Calculated properties

Formula & System & Theory & Remark & Result \\
\hline
reaction Ru(cymene)(tmm)* → Ru(CH2C(CH)CH2)(cymene)* + H* on Ru(0001) precovered with 7.5 O per nm² & 1.59 nm² cell, cymene: p-cymene, tmm: trimethylenemethane & r2SCAN+rVV10//rev-vdW-DF2 & the same calculation in rev-vdW-DF2 missed its lab check on clean surfaces' barriers; any barrier to entering the layer is left out & transition-state energy relative to the gas-phase reactant -1.44 eV \\
the reaction MoOF4* → MoOF3* + F* on Mo(110) precovered with 10.7 O per nm² & 1.12 nm² cell & RPBE//rev-vdW-DF2 & the layer has a lower arrangement that the search missed; the layer rearranges into a higher form than its reference, and a lower one may exist & transition-state energy relative to the gas-phase reactant 0.23 eV; change in apparent activation energy relative to the clean surface, both measured from the gas phase 1.87 eV \\